crystal  method  remark  energy change on segregation from the lowest-energy site in bulk Al (negative if energetically favourable) [eV]
Cu diffusion along the Σ13 (510)[001] symmetric tilt grain boundary in fcc Al  RPBE  the same calculation in r2SCAN missed its lab check  -0.48